First-principles data

With DFT-r2SCAN, we obtain for BeMn2 [No. 140] a density of 5.63 g/cm³, a cohesive energy of 3.48 eV/atom and a states at Fermi level of 0.342 per eV per atom.
With r2SCAN+rVV10, we obtain for Al3Ga2K2F13 [No. 12] a density of 3.18 g/cm³, an energy above competing phases of 101 meV/atom and a cohesive energy of 4.82 eV/atom.
With DFT-r2SCAN, we obtain for HfLiRbTe3 [No. 62] a density of 5.42 g/cm³, an energy above competing phases of -9 meV/atom and a cohesive energy of 3.74 eV/atom.
With r2SCAN+rVV10, we obtain for BeK4P2 [No. 166] a density of 1.71 g/cm³, an energy above competing phases of -55 meV/atom and a cohesive energy of 2.61 eV/atom.